Calculated properties

freestanding (010)-oriented nonpolar Pbcn HfO₂ thin film with a thickness of 6 cation layers, indexed with a = 4.9 Å, b = 5.7 Å, c = 5.2 Å, no adsorbates by r2SCAN+rVV10 (remark: not checked against measurements) => vertical distance from cation layer 1 to cation layer 2, counted from the surface and averaged over the upper and lower faces 2.795 Å, vertical distance from cation layer 2 to cation layer 3, counted from the surface and averaged over the upper and lower faces 2.841 Å, vertical distance from cation layer 3 to cation layer 4, counted from the surface and averaged over the upper and lower faces 2.845 Å
Pca2_1 ZrO₂ (111) slab in vacuum (5 cation layers), polar c axis, coverage of 4 HF per 46 Å² on each face by r2SCAN+rVV10 (remark: not checked against measurements) => cation sublattice layer spacing L1–L2 (L1 at the positive face of the polarization P) 3.062 Å, cation sublattice layer spacing L2–L3 (L1 at the positive face of the polarization P) 2.973 Å, cation sublattice layer spacing L3–L4 (L1 at the positive face of the polarization P) 2.986 Å, cation sublattice layer spacing L4–L5 (L1 at the positive face of the polarization P) 2.971 Å
Pca2_1 Hf₀.₅Zr₀.₅O₂ (011) slab in vacuum (8 cation layers), c-axis polarization, alternating hafnium and zirconium planes, NH₃ uptake of 3 per 37 Å² per side by r2SCAN+rVV10 (remark: not checked against measurements) => cation sublattice layer spacing L1–L2 (L1 at the positive face of the polarization P) 1.503 Å, cation sublattice layer spacing L2–L3 (L1 at the positive face of the polarization P) 1.949 Å, cation sublattice layer spacing L3–L4 (L1 at the positive face of the polarization P) 1.730 Å, cation sublattice layer spacing L4–L5 (L1 at the positive face of the polarization P) 1.865 Å, cation sublattice layer spacing L5–L6 (L1 at the positive face of the polarization P) 1.729 Å, cation sublattice layer spacing L6–L7 (L1 at the positive face of the polarization P) 1.852 Å